crystal	system	functional	remark	result
amorphous Ga-Zn-O with Ga:Zn = 1:1	O atom (bonded to 2 Ga and 1 Zn at 1.83 to 2.00 Å) (the lower in coupling of 2 such), quenched sample no. 1, free of defects	r2SCAN with semicore states	such values missed their lab check; a learned potential made the glass	nuclear quadrupole coupling constant C_Q of ¹⁷O 5.20 MHz
amorphous In-Ga-Zn oxide (In:Ga:Zn = 1:1:2)	O atom (bonded to 1 In, 1 Ga and 2 Zn; 3.11 Å from the defect) at interstitial H (charge -1; as H on metal; nearest metals Ga at 1.6 Å, Ga at 2.4 Å, In at 2.4 Å, Zn at 2.5 Å and Zn at 3.2 Å)	r²SCAN	such values missed their lab check; a learned potential made the glass; usually not the lowest form at this charge	nuclear quadrupole coupling constant C_Q of ¹⁷O 3.65 MHz; EFG asymmetry parameter η 0.76
low-density a-InGaZnO₄ model with ρ = 4.75 g·cm⁻³	O atom (bonded to 2 In and 1 Ga; to 2 In, 1 Ga and 1 Zn without the defect; 3.17 Å from the defect) at an O vacancy holding one H (charge +1; as H on metal; the missing O was bonded to 2 Ga and 1 Zn; nearest metals Zn at 2.0 Å, Ga at 2.5 Å, Ga at 3.3 Å, In at 3.6 Å and In at 3.7 Å)	LAK on r2SCAN geometries	such values missed their lab check; a learned potential made the glass; includes a lasting rearrangement of the glass	nuclear quadrupole coupling constant C_Q of ¹⁷O 3.92 MHz
amorphous In-Ga-Zn oxide (In:Ga:Zn = 1:2:1)	O atom (bonded to 2 In, 1 Ga and 1 Zn; 3.96 Å from the defect) at interstitial H (charge -1; as H on metal; nearest metals Zn at 1.6 Å, In at 1.9 Å, Ga at 2.8 Å, In at 2.9 Å and In at 2.9 Å)	LAK on r2SCAN geometries	such values missed their lab check; a learned potential made the glass; usually not the lowest form at this charge	nuclear quadrupole coupling constant C_Q of ¹⁷O 2.63 MHz
amorphous Ga-Zn-O with Ga:Zn = 5:1	O atom (bonded to 2 Ga and 2 Zn at 1.87 to 2.26 Å), quenched sample no. 1, free of defects	r2SCAN with semicore states	such values missed their lab check; a learned potential made the glass	nuclear quadrupole coupling constant C_Q of ¹⁷O 3.48 MHz
amorphous In-Ga-Zn-O (In:Ga:Zn = 3:2:1)	O atom (bonded to 3 In and 1 Ga at 1.87 to 2.29 Å), quenched sample no. 2, free of defects	LAK on r2SCAN geometries	such values missed their lab check; a learned potential made the glass	nuclear quadrupole coupling constant C_Q of ¹⁷O 2.11 MHz
amorphous In-Ga-Zn-O (In:Ga:Zn = 2:1:1)	O atom (bonded to 2 In and 2 Zn; 3.89 Å from the defect) at an O vacancy holding two H (charge +2; as one H on metal and a hydroxyl; the missing O was bonded to 4 In; nearest metals In at 2.0 Å, In at 2.3 Å, In at 2.4 Å, In at 2.7 Å and In at 3.6 Å)	HSE06 on r2SCAN geometries	such values missed their lab check; a learned potential made the glass	nuclear quadrupole coupling constant C_Q of ¹⁷O 1.86 MHz
amorphous In-Zn-O with In:Zn = 1:1	O atom (bonded to 2 In and 1 Zn; to 2 In and 2 Zn without the defect; 2.68 Å from the defect) at an O vacancy (charge 0; the missing O was bonded to 1 In and 3 Zn; nearest metals In at 1.7 Å, Zn at 1.7 Å, Zn at 1.7 Å, Zn at 2.6 Å and Zn at 3.3 Å)	LAK on r2SCAN geometries	such values missed their lab check; a learned potential made the glass	nuclear quadrupole coupling constant C_Q of ¹⁷O 3.61 MHz
amorphous In-Ga-Zn-O (In:Ga:Zn = 1:1:4)	O atom (bonded to 4 Zn; 3.54 Å from the defect) at an O vacancy (charge 0; the missing O was bonded to 2 Ga and 1 Zn; nearest metals Ga at 1.4 Å, Ga at 1.6 Å, Zn at 1.7 Å, Ga at 3.1 Å and Ga at 3.5 Å)	HSE06 on r2SCAN geometries	such values missed their lab check; a learned potential made the glass	nuclear quadrupole coupling constant C_Q of ¹⁷O -2.86 MHz
amorphous In-Ga-Zn-O (In:Ga:Zn = 1:3:2)	O atom (bonded to 1 In and 2 Ga; 2.48 Å from the defect) at an O vacancy holding one H (charge -1; as H on metal; the missing O was bonded to 1 In, 1 Ga and 2 Zn; nearest metals Zn at 1.4 Å, Ga at 1.6 Å, Zn at 2.3 Å, In at 2.4 Å and Ga at 3.4 Å)	r²SCAN	such values missed their lab check; a learned potential made the glass; it may ionize in a larger cell; metals trap two of the electrons, and in HSE06 such forms are almost never as stable as charge +1	nuclear quadrupole coupling constant C_Q of ¹⁷O 4.74 MHz; EFG asymmetry parameter η 0.84
amorphous In-Ga-Zn-O (In:Ga:Zn = 2:2:1)	O atom (bonded to 1 In, 1 Ga and 1 Zn; 3.07 Å from the defect) at interstitial H (charge -1; as a hydroxyl; nearest metals Ga at 2.7 Å, Zn at 2.7 Å, In at 2.9 Å, In at 2.9 Å and In at 3.1 Å)	HSE06 on r2SCAN geometries	such values missed their lab check; a learned potential made the glass; metals trap two of the electrons, and in HSE06 such forms are almost never as stable as charge +1	nuclear quadrupole coupling constant C_Q of ¹⁷O -4.53 MHz
amorphous In-Ga-Zn-O (In:Ga:Zn = 2:3:1)	O atom (bonded to 1 In, 1 Ga and 1 Zn; 3.46 Å from the defect) at interstitial H (charge -1; as a hydroxyl; nearest metals Zn at 2.5 Å, Ga at 2.6 Å, In at 2.8 Å, In at 2.9 Å and In at 3.0 Å)	LAK on r2SCAN geometries	such values missed their lab check; a learned potential made the glass; metals trap two of the electrons, and in HSE06 such forms are almost never as stable as charge +1; includes a lasting rearrangement of the glass	nuclear quadrupole coupling constant C_Q of ¹⁷O 5.42 MHz